Calculated properties

Q: What does r2SCAN give for rhombohedral B2 Eu1 O6 Y1 (space group R-3)?
A: The volume is 12.3 Å³/atom.

Task: estimate the r2SCAN result for hexagonal Bi1 C2 Sb1 Y4 (space group P-6m2).
Answer: permittivity at 633 nm (ε1) 2.1 and permittivity at 633 nm (ε2) 13

Task: estimate the r2SCAN result for monoclinic Ni7 Si8 (space group P2/m).
Answer: interband ε2 (0.5 eV) 61, interband ε2 (0.75 eV) 43, interband ε2 (1 eV) 27, interband ε2 (1.25 eV) 20, interband ε2 (1.5 eV) 16 and interband ε2 (2 eV) 18

Q: What does r2SCAN give for CaInF5 (space group Immm)?
A: The mean Bader charge (Ca) is 1.73 e, the mean Bader charge (In) is 2.23 e and the mean Bader charge (F) is -0.79 e.

Q: What does r2SCAN give for tetragonal In1 Mo1 Pt6 (space group P4/mmm)?
A: The plasma frequency is 3.02 eV, the rms Fermi velocity is 3.16 ×10⁵ m/s, the resistivity times mean free path is 19.6 ×10⁻¹⁶ Ω m², the lowest plasma frequency is 2.32 eV, the highest plasma frequency is 3.32 eV and the resistivity times mean free path along best axis is 17.0 ×10⁻¹⁶ Ω m².

Q: What does r2SCAN give for cubic Ba2 Ca6 Ir1 (space group Fm-3m)?
A: The log moment slope with log volume is -0.42 and the hydrostatic bulk modulus is 14.0 GPa.

Task: estimate the r2SCAN result for tetragonal Ge3 Ni4 Sn1 Sr2 (space group P-4m2).
Answer: absorption of a small sphere in water (400 to 700 nm) 28 μm²/μm³ and absorption of a small sphere in water (700 to 1350 nm) 5.7 μm²/μm³

Task: estimate the r2SCAN result for Nb4C2AsP (space group P-6m2).
Answer: states at the Fermi level per eV per atom of its element (Nb 4d) 0.55, states at the Fermi level per eV per atom of its element (C 2p) 0.085, states at the Fermi level per eV per atom of its element (As 4s) 0.017, states at the Fermi level per eV per atom of its element (As 4p) 0.16 and states at the Fermi level per eV per atom of its element (P 3p) 0.12

Task: estimate the r2SCAN result for BaCm2Si2S8 (space group Cc).
Answer: other spins edge below the valence band top 0.10 eV and other spins edge above the conduction band bottom 0.42 eV

Q: What does r2SCAN give for tetragonal Fe1 Ga8 Tb2 (space group P4/mmm)?
A: The nearest neighbours (Fe–Ga) is 2.48 Å, the nearest neighbours (Ga–Ga) is 2.60 Å and the nearest neighbours (Tb–Ga) is 2.98 Å.

Q: What does r2SCAN+U give for trigonal As1 Fe1 O6 Ti1 (space group P-31c)?
A: The mean spins with what they induce (Fe) is 5 μB.

Q: What does r2SCAN+rVV10 give for tetragonal Bi1 Ca1 La1 (space group I4/mmm)?
A: The net magnetic moment is 0.00 μB/atom.